Simulation summary

G0W0@ωB97X-D3(BJ)//ωB97X-D3(BJ) run on gaseous B(SH)2, name: bis(sulfanyl)boron (remark: not checked against measurements) finished: electron binding energy of occupied level 7, numbered downward from the highest with degenerate levels taken together = 14.1 eV, electron binding energy of occupied level 8, numbered downward from the highest with degenerate levels taken together = 14.4 eV, electron binding energy of occupied level 9, numbered downward from the highest with degenerate levels taken together = 16.6 eV, electron binding energy of occupied level 10, numbered downward from the highest with degenerate levels taken together = 16.9 eV, electron binding energy of occupied level 11, numbered downward from the highest with degenerate levels taken together = 23.0 eV, electron binding energy of occupied level 12, numbered downward from the highest with degenerate levels taken together = 23.8 eV
G0W0@ωB97X-D3(BJ)//ωB97X-D3(BJ) run on gaseous CoCl(CO), name: carbonylchlorocobalt (remark: not checked against measurements) finished: electron binding energy of occupied level 7, numbered downward from the highest with degenerate levels taken together = 11.6 eV, electron binding energy of occupied level 8, numbered downward from the highest with degenerate levels taken together = 11.8 eV, electron binding energy of occupied level 9, numbered downward from the highest with degenerate levels taken together = 12.0 eV, electron binding energy of occupied level 10, numbered downward from the highest with degenerate levels taken together = 12.0 eV, electron binding energy of occupied level 11, numbered downward from the highest with degenerate levels taken together = 16.9 eV, electron binding energy of occupied level 12, numbered downward from the highest with degenerate levels taken together = 17.0 eV
G0W0@ωB97X-D3(BJ)//ωB97X-D3(BJ) run on gaseous Ni(dmamp)2, name: bis(1-dimethylamino-2-methyl-2-propoxo)nickel (remark: not checked against measurements) finished: electron binding energy of occupied level 7, numbered downward from the highest with degenerate levels taken together = 9.6 eV, electron binding energy of occupied level 8, numbered downward from the highest with degenerate levels taken together = 9.6 eV, electron binding energy of occupied level 9, numbered downward from the highest with degenerate levels taken together = 9.7 eV, electron binding energy of occupied level 10, numbered downward from the highest with degenerate levels taken together = 11.0 eV, electron binding energy of occupied level 11, numbered downward from the highest with degenerate levels taken together = 11.8 eV, electron binding energy of occupied level 12, numbered downward from the highest with degenerate levels taken together = 12.0 eV
G0W0@ωB97X-D3(BJ)//ωB97X-D3(BJ) run on gaseous WOI2, name: diiodooxotungsten (remark: not checked against measurements) finished: electron binding energy of occupied level 7, numbered downward from the highest with degenerate levels taken together = 10.7 eV, electron binding energy of occupied level 8, numbered downward from the highest with degenerate levels taken together = 11.2 eV, electron binding energy of occupied level 9, numbered downward from the highest with degenerate levels taken together = 11.4 eV, electron binding energy of occupied level 10, numbered downward from the highest with degenerate levels taken together = 12.3 eV, electron binding energy of occupied level 11, numbered downward from the highest with degenerate levels taken together = 12.6 eV, electron binding energy of occupied level 12, numbered downward from the highest with degenerate levels taken together = 13.8 eV
G0W0@ωB97X-D3(BJ)//ωB97X-D3(BJ) run on gaseous MnI(CO)3, name: tricarbonyliodomanganese (remark: not checked against measurements; a ground state's spin is unsure) finished: electron binding energy of occupied level 7, numbered downward from the highest with degenerate levels taken together = 16.7 eV, electron binding energy of occupied level 8, numbered downward from the highest with degenerate levels taken together = 17.2 eV, electron binding energy of occupied level 9, numbered downward from the highest with degenerate levels taken together = 19.4 eV, electron binding energy of occupied level 10, numbered downward from the highest with degenerate levels taken together = 19.9 eV, electron binding energy of occupied level 11, numbered downward from the highest with degenerate levels taken together = 20.6 eV, electron binding energy of occupied level 12, numbered downward from the highest with degenerate levels taken together = 35.4 eV
G0W0@ωB97X-D3(BJ)//ωB97X-D3(BJ) run on gaseous Cu(C2H4), name: (ethylene)copper (remark: not checked against measurements) finished: electron binding energy of occupied level 7, numbered downward from the highest with degenerate levels taken together = 13.9 eV, electron binding energy of occupied level 8, numbered downward from the highest with degenerate levels taken together = 15.6 eV, electron binding energy of occupied level 9, numbered downward from the highest with degenerate levels taken together = 17.1 eV, electron binding energy of occupied level 10, numbered downward from the highest with degenerate levels taken together = 20.4 eV, electron binding energy of occupied level 11, numbered downward from the highest with degenerate levels taken together = 25.4 eV
G0W0@ωB97X-D3(BJ)//ωB97X-D3(BJ) run on gaseous IrCp(CO)(NCMe), name: (acetonitrile)(carbonyl)(cyclopentadienyl)iridium (remark: not checked against measurements) finished: electron binding energy of occupied level 7, numbered downward from the highest with degenerate levels taken together = 12.2 eV, electron binding energy of occupied level 8, numbered downward from the highest with degenerate levels taken together = 12.3 eV, electron binding energy of occupied level 9, numbered downward from the highest with degenerate levels taken together = 13.3 eV, electron binding energy of occupied level 10, numbered downward from the highest with degenerate levels taken together = 13.7 eV, electron binding energy of occupied level 11, numbered downward from the highest with degenerate levels taken together = 14.5 eV, electron binding energy of occupied level 12, numbered downward from the highest with degenerate levels taken together = 14.9 eV